DFT results

compound; symmetry; theory; elastic tensor component C11 [GPa]; elastic tensor component C12 [GPa]; elastic tensor component C13 [GPa]; elastic tensor component C33 [GPa]; elastic tensor component C44 [GPa]; elastic tensor component C66 [GPa]
LaRuPF; P4/nmm; r2SCAN; 247; 83.5; 95.2; 158; 64.9; 103